rev-vdW-DF2 run on Ru-substituted tetragonal MoSi2(110) (one Mo site, 0.1 Å below the Mo/Si-terminated surface) finished: height of Ru above the clean surface's top atoms = -0.29 Å, displacement of Ru from the lattice site = 0.19 Å, distance from Ru to the nearest Si = 2.39 Å, Bader charge of Ru = -0.90 e, largest displacement of a host atom = 0.06 Å
rev-vdW-DF2 run on N-terminated ε-TaN(10-11) with one Ta atom 3.7 Å below the surface replaced by Ru finished: height of Ru above the clean surface's top atoms = -3.75 Å, displacement of Ru from the lattice site = 0.60 Å, distance from Ru to the nearest N = 2.08 Å, distance from Ru to the nearest Ta = 2.65 Å, Bader charge of Ru = 0.48 e, largest displacement of a host atom = 0.10 Å